When O8 Ti3 W1 (P2/m) is calculated with PBEsol+DMFT, the largest lasting moment of a d shell in the paramagnet is 0.042 μB and the largest instantaneous moment of a d shell is 1.147 μB.
When the (010) Bi1 Mn1 Se3 surface (P21/m) (thickness t = 5.5 Å) is calculated with PBEsol+DMFT, the largest lasting moment of a d shell in the paramagnet is 3.484 μB and the largest instantaneous moment of a d shell is 3.676 μB.